First-principles data

DFT (PBEsol) gives Ni5Ta (110) (C2/m, No. 12) (12.8 Å thick film) a surface energy σ of 2.85 J/m^2.